DFT results

[r²SCAN] CsRbLi4Cl6 (space group C2/m): average volume per atom = 23.8 Å³/atom
[MACE-MPA-0 (machine-learned potential)] ZrTaCoSi2 (space group F222): average volume per atom = 15.8 Å³/atom